Calculated properties

Q: What does TASK on r2SCAN geometries give for ZnO (space group P63mc) doped with 2.6×10²¹ cm⁻³ Ti (6.25% of the Zn sublattice) (periodic neutral impurities, r2SCAN lattice of the undoped host, spin-orbit coupling neglected) (remark: not checked against measurements; dopant states pin the Fermi level, so the carrier count is an estimate)?
A: The mean energy of the lowest majority-spin Ti d level in the conduction band (above the valence band edge) is 3.57 eV, the bottom of the lowest majority-spin Ti d level in the conduction band (above the valence band edge) is 3.41 eV, the top of the lowest majority-spin Ti d level in the conduction band (above the valence band edge) is 3.67 eV, the occupation of the lowest majority-spin Ti d state in the CB is 55 % and the share on Ti of the lowest majority-spin Ti d level in the conduction band is 83 %.

Task: estimate the DFT (PBEsol) result for the band of the bend of CH bonded to two C and Hf (the 2nd highest in wavenumber of 6 such; one mode per cell) at the reacting site after the step O-Hf(C5H5)(NMe2)2* → O-HfH(C5H5)(NMe2)* + MeN=CH2 (earlier: HfCp(NMe2)3 binds at O-H and loses NMe2 as HNMe2) on α-cristobalite SiO2(101) with 4.9 single silanols per nm² (1.6 nm² cell) (remark: such values missed their lab check in r2SCAN+rVV10; the product may have lower forms).
Answer: harmonic wavenumber 1221 cm-1

Q: What does PBEsol ΔSCF on r2SCAN+rVV10 geometries give for a surface O atom (bonded to Ga, and to Ta of the adsorbate; 0.3 Å above the adsorbate-free surface's top heavy atom) beside the adsorbed product of the step O-TaCl4* + H2O → O-TaCl3(OH)* + HCl (earlier: TaCl5 binds at O-H and loses Cl as HCl) on am-InGaZnO4 with a surface OH concentration of 6.9 per nm² (surface coverage 0.86 nm⁻²) (remark: its lab check passed, but had no case like this; one small patch, and a learned potential made the glass; the surface is metastable, as it has a lower form; the product may have lower forms)?
A: The binding energy Eb of the oxygen 1s level with respect to the vacuum level of the surface without adsorbates (calibrated to one measured line) is 536.24 eV and the O 1s relative binding energy (substrate line set to zero) is 1.59 eV.

Task: estimate the scalar-relativistic ωB97M-V result for an isolated pair of neutral P and Ga atoms (lowest electronic state found, relative to the separate atoms) (remark: not checked against measurements).
Answer: pair interaction energy at an interatomic distance of 1.8 Å -0.114 eV and pair interaction energy at an interatomic distance of 2 Å -1.588 eV

Task: estimate the r2SCAN+rVV10 on rescaled r2SCAN geometries result for the V_C–H complex in TiC (titanium carbide) (space group Fm-3m, No. 225) (nearest neighbors of H: 6 Ti) (remark: not checked against measurements).
Answer: interstitial H–vacancy binding energy without zero-point correction (positive = attractive) 1.97 eV and energy released when the vacancy captures an interstitial H atom (positive if exothermic, with r²SCAN zero-point correction) 2.12 eV

Task: estimate the r2SCAN+rVV10 result for (tert-butylimido)tris(dimethylamido)tantalum adsorbed on a full inhibitor layer of aniline (bound by aniline → C6H6N* + ½ H2; 1.9 per nm²) on pristine Ru(0001) (simulation cell cross-section 1.57 nm²) (remark: not checked against measurements).
Answer: E_ads of the molecule (negative = bound) -1.15 eV

Task: estimate the r2SCAN+rVV10 result for MoCl5 adsorbed on a full inhibitor layer of ethanol (bound by EtOH → C2H5O* + ½ H2; 6.7 per nm²) on bare W(110) (1.48 nm² cell) (remark: not checked against measurements; the adsorbed precursor is ionized, so this holds only at about one per cell).
Answer: E_ads of the molecule (negative = bound) -2.15 eV

Task: estimate the rev-vdW-DF2//r2SCAN+rVV10 result for the reaction N-H* + butanal → N-(butanal·H)* on amorphous Si3N4 film surface with NH2 and NH site densities of 4.3 and 4.3 nm⁻², respectively (simulation cell cross-section 1.16 nm²) (remark: r2SCAN+rVV10 missed its lab check on barriers; its edge-sharing tetrahedra may be unusually reactive; one patch of a glass that a learned potential made; the slab has a lower form).
Answer: reaction barrier from the adsorbed state 0.63 eV and ΔETS (vs. separated reactants) 0.01 eV

Q: What does ωB97M-V//r2SCAN+rVV10 give for the reaction C4H12NOSi* + H* → C4H13NOSi at a full inhibitor layer of bis(dimethylamino)dimethylsilane (bound by SiMe2(NMe2)2 + H* → SiC4H12N* + C2H7N; 1.8 per nm²) on amorphous Al2O3 film surface with an areal OH density of 7.2/nm² (simulation cell cross-section 1.11 nm²) (remark: r2SCAN+rVV10 missed its lab check on layers' densities and losses; one patch of a glass that a learned potential made; the slab has a lower form)?
A: The activation barrier is 0.55 eV, the reaction energy before product desorption is 0.39 eV, the reaction energy with products at infinite separation is 1.78 eV and the desorption energy of the gaseous by-product is 1.39 eV.

Q: What does r2SCAN+rVV10//rev-vdW-DF2 give for the reaction Mo(CO)5* → Mo(CO)4* + CO* on Mo(111) (remark: the same calculation in rev-vdW-DF2 missed its lab check)?
A: The activation barrier relative to the adsorbed reactant is 0.17 eV.

Task: estimate the one-shot HSE06 on r2SCAN+rVV10 orbitals and geometries result for a free-standing (111) film of 5 cation layers cut from polar orthorhombic (Pca21) HfO2 (polar axis c, with 1 × (O replaced by N on the positive face and H⁺ added on the negative face) per 45 Å² cell) (remark: not checked against measurements; sensitive to the arrangement of H).
Answer: ionisation potential shift relative to the clean slab (measured from the bulk valence band maximum, averaged over the two faces) -0.70 eV

Task: estimate the r2SCAN molecular dynamics result for one impact of a neutral 25 eV H atom on pristine Cu(111) (normal impact, aim point at in-plane distances of 0.71 and 1.90 Å from two outermost-layer Cu atoms, sample at 0 K, depths referenced to the topmost host atom, negative outward) (remark: the total energy wasn't well conserved; one trajectory, not a mean; leaves out the loss to the electrons, which may be larger).
Answer: slab kinetic energy at 0.1 fs 0.00 eV, slab kinetic energy at 1 fs 0.00 eV, slab kinetic energy at 1.9 fs 0.00 eV, slab kinetic energy at 2.8 fs 0.00 eV, slab kinetic energy at 3.8 fs 0.10 eV and slab kinetic energy at 4.8 fs 0.24 eV

Q: What does a collision-limit estimate on PBE0-D3(BJ) give for the gas-phase reaction ZrCp(OEt)3 → ZrCp(OEt)2 + OEt (remark: not checked against measurements)?
A: The upper limit of log10 k∞ (k∞ in s⁻¹) at 200 °C is -26.5, the upper limit of log10 k∞ (k∞ in s⁻¹) at 300 °C is -18.3 and the upper limit of log10 k∞ (k∞ in s⁻¹) at 400 °C is -12.5.

Q: What does rev-vdW-DF2 give for pseudomorphic Ni on the (110) surface of fcc Co (remark: the same calculation in r2SCAN+rVV10 missed its lab check on wetting; the program warned about an electronic state)?
A: The cohesive energy per atom of the first monolayer on the substrate, including film–substrate bonding, vs. free atoms (positive = bound) is 5.01 eV.

Q: What does DFT (PBEsol) give for the step edge parallel to [010] between (100) terraces of Al (space group Fm-3m, No. 225) (unreconstructed, monatomic step, from vicinal (701), terrace width 14.1 Å)?
A: The E_step(unrelaxed) − E_step(relaxed) per step period is 55 meV, the number of extra broken bonds per step period relative to the terraces (3.41 Å cutoff) is 2, the period along the step edge is 4.02 Å and the height of the surface step is 2.01 Å.

Task: estimate the B3LYP-D4/C-PCM with 12 explicit outer waters result for [Cu(C3H4N2)(OH)(H2O)3]+ (solvent: water) (square pyramidal, doublet, ligand bound by 1 ring N, protonated at ring N; ligand, in any protonation state: imidazole).
Answer: dav(Cu–N_ring) 1.994 Å, average Cu–O(hydroxide) bond length 1.957 Å, average Cu–O distance to the coordinated water molecules 2.148 Å, total number of HBs donated to the outer solvating waters 7 and number of HOH···solute hydrogen bonds from the outer waters 3